Within PBE, SiGe11 [P3m1] (+1.5% uniaxial strain along [11-20]) is found to have a strain energy Es of 1.971 meV/atom and a uniaxial stress (+ tensile, − compressive) of 1.770 GPa.

Within PET-MAD-S 1.6 (machine-learned potential), CSi7 [R3] (+1.6% biaxial strain in the (0001) plane) is found to have a strain energy Es of 5.162 meV/atom and an average in-plane stress (tensile positive) of 3.192 GPa.

CuBiSCl₂ [Cmcm] (+2% axial strain along [100] at fixed cross-section) was studied in PET-OMat-S+D3(BJ) (machine-learned potential), where its strain energy Es equals 1.773 meV/atom and its uniaxial stress (+ tensile, − compressive) equals 1.321 GPa.

NaNbO₃ [Amm2] (under uniaxial strain of -3% in the [010] direction) was studied in PET-OMat-S (machine-learned potential), where its strain energy Es equals 6.224 meV/atom and its uniaxial stress (+ tensile, − compressive) equals -5.080 GPa.

ordered NbAs₀.₅P₀.₅ [Pc] (under uniaxial strain of -0.75% in the [001] direction) was studied in PBEsol, where its strain energy Es equals 0.617 meV/atom and its uniaxial stress (+ tensile, − compressive) equals -1.540 GPa.

Ba₂ScTaO₆ [Pmm2] (under uniaxial strain of -3% in the [100] direction) was studied in MACE-MPA-0 (machine-learned potential), where its strain energy Es equals 10.76 meV/atom and its uniaxial stress (+ tensile, − compressive) equals -8.080 GPa.

Within PET-OMAD-S (machine-learned potential), In₂GaAlSbAs₃ [Pmm2] (+2% axial strain along [010] at fixed cross-section) is found to have a strain energy Es of 3.080 meV/atom and a uniaxial stress (+ tensile, − compressive) of 1.825 GPa.

Within SevenNet-l3i5 (machine-learned potential), LaLuO₂S [P3m1] ((0001) plane strained biaxially by +1.5%, remaining dimensions unchanged) is found to have a strain energy Es of 5.215 meV/atom and an average in-plane stress (tensile positive) of 2.493 GPa.